| formula | space group | case | theory | result |
|---|---|---|---|---|
| NiSi | Pmmn | +1.2% uniaxial strain along [010] | PET-OMat-S (machine-learned potential) | strain energy 0.417 meV/atom; uniaxial stress (tension positive) 1.123 GPa |
| PdPt3 | Pm-3m | +2.4% shear strain between [110] and [001] | MACE-MPA-0 (machine-learned potential) | strain energy 2.228 meV/atom; τ 1.918 GPa |
| Fe$_{2}$PtNi$_{5}$ | Pmmm | under biaxial strain of -2% in the (001) plane | EAM (force field) | strain energy 4.586 meV/atom; average in-plane normal stress (+ tensile, − compressive) -3.471 GPa |
| KCu$_{4}$Se$_{3}$ | P4/mmm | -1.2% [100] uniaxial strain | MACE-MPA-0 (machine-learned potential) | strain energy 0.421 meV/atom; uniaxial stress (tension positive) -0.554 GPa |
| Sr$_{3}$Ni$_{2}$O$_{5}$ | Immm | under biaxial strain of +1.2% in the (100) plane | PET-OMat-S (machine-learned potential) | strain energy 2.807 meV/atom; average in-plane normal stress (+ tensile, − compressive) 2.561 GPa |
| RhIrO$_{4}$ | Cmmm | +2% (100) biaxial strain, out-of-plane dimension fixed | PET-MAD-S 1.6 (machine-learned potential) | strain energy 16.01 meV/atom; average in-plane normal stress (+ tensile, − compressive) 11.56 GPa |
| In3ScO6 | R3 | -1% biaxial strain in the (0001) plane | PET-MAD-S 1.6 (machine-learned potential) | strain energy 2.731 meV/atom; average in-plane normal stress (+ tensile, − compressive) -3.535 GPa |
| WCrO$_{6}$ | Cmm2 | strained +1.8% in shear between [010] and [001] | PET-OMAD-S (machine-learned potential) | strain energy 0.618 meV/atom; τ 0.847 GPa |
| AlBN$_{2}$ | Cm | under biaxial strain of -0.5% in the (001) plane | PET-OMat-S (machine-learned potential) | strain energy 0.763 meV/atom; average in-plane normal stress (+ tensile, − compressive) -2.714 GPa |
| CuAu-ordered Ga$_{2}$AsSb | - | under biaxial strain of -2.4% in the (001) plane | DFT-PBEsol | strain energy 9.697 meV/atom; average in-plane normal stress (+ tensile, − compressive) -2.532 GPa |
| wurtzite cadmium monosulfide | P6$_{3}$mc | under biaxial strain of +0.8% in the (0001) plane | DFT (LDA) | strain energy 0.828 meV/atom; average in-plane normal stress (+ tensile, − compressive) 0.823 GPa |
| In$_{6}$WO$_{12}$ | R-3 | +0.5% [1-100] uniaxial strain | DFT (r2SCAN) | strain energy 0.119 meV/atom; uniaxial stress (tension positive) 0.793 GPa |
| cubic perovskite lanthanum aluminium oxide | - | -3% [001] uniaxial strain | PBEsol+D4 | strain energy 9.866 meV/atom; uniaxial stress (tension positive) -10.19 GPa |
| brookite (titanium(IV) oxide) | - | -1% [010] uniaxial strain | DFT-PBE | strain energy 0.663 meV/atom; uniaxial stress (tension positive) -1.762 GPa |
| Sc$_{3}$InN$_{4}$ | I4/mmm | under biaxial strain of +1% in the (001) plane | PET-MAD-S 1.6 (machine-learned potential) | strain energy 2.580 meV/atom; average in-plane normal stress (+ tensile, − compressive) 3.506 GPa |
| SiGe3 | P-4m2 | +3.6% biaxial strain in the (001) plane, other dimensions held | DFT-PBE | strain energy 25.93 meV/atom; average in-plane normal stress (+ tensile, − compressive) 4.635 GPa |